{"formula": "otherwise H-covered diamond(111)", "case": "reaction CH3* + H* → CH4(g) (recombinative desorption) at two neighbouring top atoms (C-CH3 and C-H), 0.88 nm² cell", "xc": "HSE06-D3(BJ)//r²SCAN+rVV10", "remark": "its k-points omit Γ, so the gap may be too wide", "lowest unoccupied level of the slab (after the step, with any gaseous product gone, relative to vacuum) [eV]": -1.58}
{"formula": "(110) surface of germanium with every outermost atom terminated by a single hydrogen atom", "case": "etch step (*Ge)(*GeH)2Ge• + NF3(g) → (*Ge)(*GeH)2GeF + NF2(g) (the dangling bond taking F from NF3), 1.36 nm² cell", "xc": "r²SCAN+rVV10", "remark": "its k-points omit Γ, so the gap may be too wide", "lowest unoccupied level of the slab (after the step, with any gaseous product gone, relative to vacuum) [eV]": -3.05}
{"formula": "2×1-reconstructed Si(100) surface with each dimer atom capped by a single hydrogen atom", "case": "reaction Si-H* + SiH2(NHtBu)2 → Si-NHtBu* + SiH3(NHtBu) (ligand's swap with surface hydrogen), 1.18 nm² cell", "xc": "r²SCAN+rVV10", "remark": "its k-points omit Γ, so the gap may be too wide", "lowest unoccupied level of the slab (after the step, with any gaseous product gone, relative to vacuum) [eV]": -3.16}
{"formula": "otherwise clean InP(001)-2×4, mixed-dimer model", "case": "reaction AsH2C(CH3)3(g) + Cl* → AsHC(CH3)3* + HCl(g) (exchange with a surface group; the molecule's H atom bonds to the surface group's Cl atom, and the rest of the molecule stays on the surface) at a surface In atom, a neighbouring P bears H, 2.77 nm² cell", "xc": "HSE06-D3(BJ)//r²SCAN+rVV10", "remark": "its k-points omit Γ, so the gap may be too wide", "lowest unoccupied level of the slab (after the step, with any gaseous product gone, relative to vacuum) [eV]": -2.75}